amorphous indium zinc oxide (2:1 In:Zn) with one O replaced by Cl / hybrid DFT (HSE06) (remark: a learned potential made the glass; not checked against measurements) / site-to-site standard deviation of the oxygen vacancy filling energy (from ½Cl$_2$, charge +2 → +1, E$_F$ at the conduction band minimum): 1.12 eV